A gallium-on-germanium substitution (site 1 of 8) in Y₄FeGe₈ (space group Pmm2) (1 in 16) was studied in DFT-r2SCAN (remark: doubtful), where its total spin magnetic moment of the cell equals 4.574 Bohr magnetons.

Within DFT-r2SCAN, a molybdenum-on-zirconium substitution (next to 4 Sc and 8 Zr) in Sc₄Zr₅ (space group I4/mmm) (1 in 15) is found to have a density of states within about 0.4 eV of the Fermi energy of 1.367 states/eV per atom.

Mg4In3 (space group P63/m) was studied in DFT (LDA), where its theoretical energy band gap equals 0.00 eV.

A neutral interstitial carbon atom in L12 trinickel aluminide (32-atom cell, Ni-rich) was studied in PET-OMat-S (machine-learned potential), where its E_form equals -0.26 eV.